Computed values

| Compound | Space group | System | measured | Theory | Remark | Result |
|---|---|---|---|---|---|---|
| tetragonal Al₅P₄As | No. 119 | -2.4% uniaxial strain along [100] | - | ωB97X | doubtful: the k-mesh, or the interpolation on it, may be too coarse | calculated smallest direct gap 7.724 eV |
| chalcopyrite ZnGeAs₂ | No. 122 | +3.6% biaxial strain in the (001) plane, other dimensions held | unstrained ZnGeAs2 (chalcopyrite, I-42d): band gap 1.15 eV (at Γ) | TASK | - | calculated smallest direct gap 0.540 eV |
| trigonal Ga₃PSb₂ | No. 156 | on the lattice of Ga3PAs2 | - | HSE06 | doubtful | calculated smallest direct gap 0.288 eV |
| orthorhombic BeSrBaAs₂ | No. 36 | - | - | LC-ωPBE | - | calculated smallest direct gap 5.461 eV |
| trigonal Mo₂HfO₈ | No. 164 | -1.2% biaxial strain in the (0001) plane | - | r2SCAN+rVV10 | doubtful: it relaxed to a cell whose proportions differ from the given one's by over 8% | calculated smallest direct gap 3.820 eV |
| rhombohedral CdMg₃Se₄ | No. 166 | on the lattice of Mg3ZnSe4 | - | HSE06 | - | calculated smallest direct gap 2.457 eV |
| rhombohedral Al₃In₂As₃P₂ | No. 160 | - | - | PBEsol | - | calculated smallest direct gap 1.287 eV |
| chalcopyrite MgGeP₂ | - | +2.25% shear strain between [100] and [001] | unstrained MgGeP2 (sphalerite, F-43m): band gap 2.0 eV | LC-ωPBE+SOC | - | calculated smallest direct gap 6.279 eV; energy relative to the unstrained cell 1.962 meV/atom; shear stress 1.319 GPa |